Simulation summary

ordinary Ge–Ge bond in the vicinity of the interface of nitrided GeO2 with (001) germanium, in the germanium, 1.1 Å away from interface 2; HSE06 hybrid DFT (remark: one site in one model; shallow levels aren't counted); stable charge across the gap of Ge: 0.00 e